| compound | system | method | remark | initial-state ΔBE(In 1s) vs. the In mean in the defect-free film [eV] | ΔEB(In 1s, initial state) with respect to the same site in the defect-free cell [eV] |
|---|---|---|---|---|---|
| low-density non-crystalline InGaZnO4 (mass density 5.53 g/cm³) | In atom (bonded to 5 O; 3.79 Å from the defect) at interstitial H (charge -1; as a hydroxyl; nearest metals Zn at 2.4 Å, In at 2.5 Å, In at 2.5 Å, In at 2.6 Å and Ga at 2.9 Å) | r2SCAN | not checked against measurements; a learned potential made the glass; it may ionize in a larger cell; metals trap two of the electrons, and in HSE06 such forms are almost never as stable as charge +1; without the cell's charged background, about 0.2 eV higher per unit of positive charge; with the core hole its sign may differ | -0.01 | 0.10 |